DFT results

- Br elimination from adsorbed SiBr₃N(CH₃)₂ to adsorbed SiBr₂N(CH₃)₂ on Si-terminated ZrSi₂(021) (lattice axes c < a < b): harmonic transition-state theory on r²SCAN+rVV10//rev-vdW-DF2 (remark: the same calculation in rev-vdW-DF2 missed its lab check on barriers) log₁₀ of the forward rate constant kf (s⁻¹) at 200 °C 8.3, log₁₀ of the forward rate constant kf (s⁻¹) at 300 °C 9.0, log₁₀ of the forward rate constant kf (s⁻¹) at 400 °C 9.5, log10 of the backward rate constant in site⁻¹ s⁻¹ at 300 °C and unit coverages -6.6, log10 of the reactive uptake coefficient per gas-surface collision at T = 300 °C -2.8
- hfac loss from BOC(CF₃)(CHC(CF₃)(O))* to give B* and hfac* on Rh(100), hfac: hexafluoroacetylacetonate: harmonic transition-state theory on RPBE//rev-vdW-DF2 log₁₀ of the forward rate constant kf (s⁻¹) at 200 °C 2.9, log₁₀ of the forward rate constant kf (s⁻¹) at 300 °C 4.7, log₁₀ of the forward rate constant kf (s⁻¹) at 400 °C 5.9, log10 of the backward rate constant in site⁻¹ s⁻¹ at 300 °C and unit coverages 5.0
- reaction MoO(Cp)* → Mo(Cp)* + O* on Mo(321): harmonic transition-state theory on r²SCAN+rVV10//rev-vdW-DF2 (remark: the same calculation in rev-vdW-DF2 missed its lab check on barriers; an adsorbate's ring lies on the surface, and has nearly left its metal) log₁₀ of the forward rate constant kf (s⁻¹) at 200 °C 8.4, log₁₀ of the forward rate constant kf (s⁻¹) at 300 °C 9.2, log₁₀ of the forward rate constant kf (s⁻¹) at 400 °C 9.7
- reaction AlH2(N(CH3)2)* → AlH2* + N(CH3)2* on Al/Cu-terminated θ-CuAl2(101): harmonic transition-state theory on optB88-vdW//rev-vdW-DF2 (remark: the same calculation in rev-vdW-DF2 missed its lab check on barriers) log₁₀ of the forward rate constant kf (s⁻¹) at 200 °C 6.2, log₁₀ of the forward rate constant kf (s⁻¹) at 300 °C 7.5, log₁₀ of the forward rate constant kf (s⁻¹) at 400 °C 8.4, log10 of the backward rate constant in site⁻¹ s⁻¹ at 300 °C and unit coverages 10.3, log10 of the reactive uptake coefficient per gas-surface collision at T = 300 °C 0.0
- bond scission of adsorbed Al(CH₂CHCH₂)(C₂H₅) that gives Al(C₂H₅)* and CH₂CHCH₂* on the Al-terminated (100) surface of NiAl: harmonic transition-state theory on optB88-vdW//rev-vdW-DF2 (remark: the same calculation in rev-vdW-DF2 missed its lab check on barriers) log₁₀ of the forward rate constant kf (s⁻¹) at 200 °C 11.5, log₁₀ of the forward rate constant kf (s⁻¹) at 300 °C 11.7, log₁₀ of the forward rate constant kf (s⁻¹) at 400 °C 11.8, log10 of the backward rate constant in site⁻¹ s⁻¹ at 300 °C and unit coverages 4.7
- reaction of adsorbed MoF₅ with adsorbed SiCl₃ to adsorbed MoF₄ and adsorbed SiCl₃F on Mo/Si-terminated tetragonal MoSi₂(110): harmonic transition-state theory on RPBE//rev-vdW-DF2 log10 of the forward reaction rate per site in s⁻¹ at unit coverages and 200 °C 6.3, log10 of the forward reaction rate per site in s⁻¹ at unit coverages and 300 °C 7.6, log10 of the forward reaction rate per site in s⁻¹ at unit coverages and 400 °C 8.4, log10 of the backward rate constant in site⁻¹ s⁻¹ at 300 °C and unit coverages -0.3
- elementary step Ru(dmpd)2* → Ru(CH₃C(CH)CHC(CH₂)CH₃)(dmpd)* + H* on CO-precovered Ru(101̄5) (5.9 CO/nm²), 1.69 nm² cell, dmpd: 2,4-dimethylpentadienyl: harmonic transition-state theory on r²SCAN+rVV10//rev-vdW-DF2 (remark: the same calculation in rev-vdW-DF2 missed its lab check on clean surfaces' barriers; may be too fast, as any rise to the separated fragments isn't counted) log₁₀ of the forward rate constant kf (s⁻¹) at 200 °C 13.0, log₁₀ of the forward rate constant kf (s⁻¹) at 300 °C 13.1, log₁₀ of the forward rate constant kf (s⁻¹) at 400 °C 13.1
- the reaction SiCl4* → SiCl3* + Cl* on Si-terminated Mo3Si(110) precovered with 4.4 Cl per nm², 1.35 nm² cell: harmonic transition-state theory on rev-vdW-DF2 (remark: this method missed its lab check on clean surfaces' barriers; DFT didn't follow the whole path) log₁₀ of the forward rate constant kf (s⁻¹) at 200 °C 9.4, log₁₀ of the forward rate constant kf (s⁻¹) at 300 °C 9.9, log₁₀ of the forward rate constant kf (s⁻¹) at 400 °C 10.2, log10 of the backward rate constant in site⁻¹ s⁻¹ at 300 °C and unit coverages -1.5
- the reaction cyclo[C(CH3)CH(O)CHCCH]* + O* → cyclo[C(CH3)CCCHCH(O)]* + OH* on Ir(100): harmonic transition-state theory on r²SCAN+rVV10//rev-vdW-DF2 (remark: the same calculation in rev-vdW-DF2 missed its lab check on barriers) log10 of the forward reaction rate per site in s⁻¹ at unit coverages and 200 °C -0.7, log10 of the forward reaction rate per site in s⁻¹ at unit coverages and 300 °C 1.7, log10 of the forward reaction rate per site in s⁻¹ at unit coverages and 400 °C 3.4, log10 of the backward rate constant in site⁻¹ s⁻¹ at 300 °C and unit coverages 0.4
- surface step BH₃* + Br* → BH₂* + HBr* on the (110) face of tungsten: harmonic transition-state theory on rev-vdW-DF2 (remark: this method missed its lab check on barriers; a lower path, on which other bonds change too, may exist) log10 of the forward reaction rate per site in s⁻¹ at unit coverages and 200 °C -14.3, log10 of the forward reaction rate per site in s⁻¹ at unit coverages and 300 °C -9.3, log10 of the forward reaction rate per site in s⁻¹ at unit coverages and 400 °C -5.8, log10 of the backward rate constant in site⁻¹ s⁻¹ at 300 °C and unit coverages 8.2
- splitting of adsorbed Ta(CH₃)(NH₃)Cl₂ into adsorbed Ta(CH₃)(NH₂)Cl₂ and one hydrogen adatom on the nitrogen-terminated (101̄1) plane of epsilon-phase TaN: harmonic transition-state theory on rev-vdW-DF2 (remark: this method missed its lab check on barriers) log₁₀ of the forward rate constant kf (s⁻¹) at 200 °C 4.5, log₁₀ of the forward rate constant kf (s⁻¹) at 300 °C 6.0, log₁₀ of the forward rate constant kf (s⁻¹) at 400 °C 7.1
- reaction Co(Me-amd)2* → Co(CH3NC(CH2)NCH3)(Me-amd)* + H* on Si-terminated CoSi2(111) precovered with 6.1 Co per nm², 1.49 nm² cell, Me-amd: N,N'-dimethylacetamidinate: harmonic transition-state theory on RPBE//rev-vdW-DF2 (remark: the program warned about an electronic state; may be too fast, as any rise to the separated fragments isn't counted) log₁₀ of the forward rate constant kf (s⁻¹) at 200 °C 5.6, log₁₀ of the forward rate constant kf (s⁻¹) at 300 °C 6.8, log₁₀ of the forward rate constant kf (s⁻¹) at 400 °C 7.6, log10 of the reactive uptake coefficient per gas-surface collision at T = 300 °C -6.9
- reaction Co(iPr-amd)2* + H* → Co(iPr-amd)* + HiPr-amd* on Co(0001), HiPr-amd: N,N'-diisopropylacetamidine, iPr-amd: N,N'-diisopropylacetamidinate: harmonic transition-state theory on r²SCAN+rVV10//rev-vdW-DF2 (remark: the same calculation in rev-vdW-DF2 missed its lab check on barriers; its magnetic state may differ from rev-vdW-DF2's; a lower minimum lies just before the saddle; DFT didn't follow the whole path) log10 of the forward reaction rate per site in s⁻¹ at unit coverages and 200 °C 3.2, log10 of the forward reaction rate per site in s⁻¹ at unit coverages and 300 °C 5.2, log10 of the forward reaction rate per site in s⁻¹ at unit coverages and 400 °C 6.5
- reaction SiHCl3* → SiHCl2* + Cl* on Si-terminated MnP-type RhSi(011) (axes b < a < c) precovered with 3.8 CH2CHCH2 per nm², 1.58 nm² cell: harmonic transition-state theory on optB88-vdW//rev-vdW-DF2 (remark: the same calculation in rev-vdW-DF2 missed its lab check on clean surfaces' barriers; the layer has a lower arrangement that the search missed; the layer rearranges into a higher form than its reference, and a lower one may exist; the saddle is mainly another motion than the bond's breaking; may be too fast, as any rise to the separated fragments isn't counted; further bonds break past the saddle) log₁₀ of the forward rate constant kf (s⁻¹) at 200 °C 7.5, log₁₀ of the forward rate constant kf (s⁻¹) at 300 °C 8.2, log₁₀ of the forward rate constant kf (s⁻¹) at 400 °C 8.8
- the reaction Pt(cyclo[CH2CH2CHCHCH2CHCHCH])* → Pt* + cyclo[CH2CH2CHCHCH2CHCHCH]* on Pt(111): harmonic transition-state theory on RPBE//rev-vdW-DF2 (remark: the saddle has no imaginary mode on a rigid slab; the barrier may be too low, as DFT didn't follow the whole path; the barrier may be far too high, as the path may not begin at the reactant's lowest pose; DFT didn't follow the whole path) log₁₀ of the forward rate constant kf (s⁻¹) at 200 °C -5.9, log₁₀ of the forward rate constant kf (s⁻¹) at 300 °C -2.6, log₁₀ of the forward rate constant kf (s⁻¹) at 400 °C -0.3, log10 of the backward rate constant in site⁻¹ s⁻¹ at 300 °C and unit coverages 5.4
- H loss from N(CH₃)₂* to give CH₃NCH₂* and H* on the Al-terminated (110) facet of Al₃Ta already carrying 8.6 O adatoms per nm², 1.4 nm² cell: harmonic transition-state theory on RPBE//rev-vdW-DF2 (remark: the surface itself rearranges; the layer rearranges into a lower form than its reference; the layer has a lower arrangement that the search missed; counts from the reactant's rearranged layer; the search may have missed a lower arrangement of the layer) log₁₀ of the forward rate constant kf (s⁻¹) at 200 °C -2.4, log₁₀ of the forward rate constant kf (s⁻¹) at 300 °C 0.5, log₁₀ of the forward rate constant kf (s⁻¹) at 400 °C 2.5